Calculated properties

rMS-RPBEl predicts that Ba2BiAsO6 (Fm-3m) (remark: doubtful) has a directional harmonic mean hole mass ⟨1/mh*⟩⁻¹ of 0.708 m₀. HSE gives trigonal MgMnBr6 (P312, #149) a directional harmonic mean hole mass ⟨1/mh*⟩⁻¹ of 0.889 m₀ and a largest on-site spin moment of 3.552 μB. r2SCAN+D3(BJ) gives CsKLaBiSe4 (P2/m) a directional harmonic mean hole mass ⟨1/mh*⟩⁻¹ of 0.783 m₀. HLE16 predicts that K2HgSiSe4 (I-42m) (on the lattice of K2HgGeSe4) has a directional harmonic mean hole mass ⟨1/mh*⟩⁻¹ of 1.931 m₀. PBEsol+D3+SOC gives rhombohedral Se (R-3) (at 1.5 GPa) (remark: doubtful) a directional harmonic mean hole mass ⟨1/mh*⟩⁻¹ of 1.556 m₀. Experiment gives Se (trigonal, P3121) at ambient pressure a hole mass of 1.4 m_e (density-of-states). GGA-PBEsol gives Al5As4Bi (I-4) a directional harmonic mean hole mass ⟨1/mh*⟩⁻¹ of 0.205 m₀, a Voigt–Reuss–Hill shear modulus of 35.34 GPa, a modulus of elasticity (Hill average) of 89.81 GPa, a stiffness matrix element C11 of 105.0 GPa and a stiffness matrix element C12 of 41.38 GPa. GGA-PBEsol predicts that cubic Cs6TeSO8F2 (F-43m, #216) ((111) biaxial strain, ε = +3%) (remark: doubtful) has a directional harmonic mean hole mass ⟨1/mh*⟩⁻¹ of 3.941 m₀. HSE predicts that β-magnesium pyrovanadate ((001) biaxial strain, ε = +1.5%) (remark: doubtful) has a directional harmonic mean hole mass ⟨1/mh*⟩⁻¹ of 2.598 m₀. r2SCAN+D3(BJ) gives monoclinic tetrafluorosilane (SiF4) (C2/c, #15) (remark: doubtful: two programs disagree under rVV10) a directional harmonic mean hole mass ⟨1/mh*⟩⁻¹ of 6.820 m₀. r²SCAN predicts that rhombohedral InGa6P3As4 (R3m, #160) ((0001) biaxial strain, ε = +2%) has a directional harmonic mean hole mass ⟨1/mh*⟩⁻¹ of 0.154 m₀, a strain-induced change in total energy of 9.158 meV atom⁻¹ and an average of the two in-plane principal stresses (tension taken as positive) of 3.227 GPa. optB88-vdW predicts that monoclinic La2YIn3Se6 (C2/m, #12) has a directional harmonic mean hole mass ⟨1/mh*⟩⁻¹ of 0.286 m₀. GGA-PBEsol gives tetragonal Mg2HgZn2Te5 (I-4m2, #119) a directional harmonic mean hole mass ⟨1/mh*⟩⁻¹ of 0.239 m₀.